DFT results

## BAs (space group F-43m, no. 216), (111)[11-2] shear at a constant hydrostatic pressure of 8 GPa, other stress components relaxed, stress and strain relative to the hydrostatic state
RPBE results
remark: not checked against measurements; another distortion may set in much earlier
ideal shear strength (first peak of the true stress): 18.5 GPa
engineering shear strain at the peak stress: 42 %

## ZrO<sub>2</sub> (space group P2<sub>1</sub>/c, no. 14), baddeleyite structure, a < b < c, β = 99°, (011)[100] shear, all other stress components relaxed
PBEsol results
remark: the same calculation in r2SCAN missed its lab check; the functionals may not fail in the same way; the crystal gives way abruptly
ideal shear strength (first peak of the true stress): 12.4 GPa